First-principles data

Within PBEsol ΔSCF on r2SCAN+rVV10 geometries, a surface Hf atom (bonded to 6 O, and to O of the adsorbate; 1.1 Å below the adsorbate-free surface's top heavy atom) beside the adsorbed product of the step O-H* + MoO2Cl2 → O-MoO2Cl* + HCl on hydroxylated monoclinic HfO2(001) surface (7.6 bridging OH/nm²) (coverage 0.95 × 10¹⁴ cm⁻²) (remark: its lab check passed, but had no case like this; its calibration, in a metal, may not carry over; the product may have lower forms; less sure for a transition metal in a compound) is found to have a Hf 4f7/2 BE (vs. E_vac of the adsorbate-free surface, one-point calibration to experiment) of 20.87 eV.